DFT results

DFT-PBEsol gives antisite disorder in TiAl (P4/mmm) (long-range order parameter 0.90, where 1 is ordered and 0 random) a density of states at the Fermi level of 0.86 states/(eV atom) and an energy above the perfect crystal of 0.025 eV/atom.